Computed values

PBE run on Mo₄GaSe₄S₄ in Cm, No. 8 finished: net magnetization = 0.07 μB per atom